Within B2GP-PLYP-D3(BJ)//ωB97X-D3(BJ), the gas-phase dissociation AlH(vinyl) → Al(vinyl) + H (remark: not checked against measurements) is found to have a bond dissociation energy at 0 K of 1.94 eV.
Within r²SCAN-D4//ωB97X-D3(BJ), the RuI<sub>2</sub>(CO) + CO dissociation channel of the isolated RuI<sub>2</sub>(CO)<sub>2</sub> molecule (remark: not checked against measurements) is found to have a bond dissociation energy at 0 K of 2.05 eV.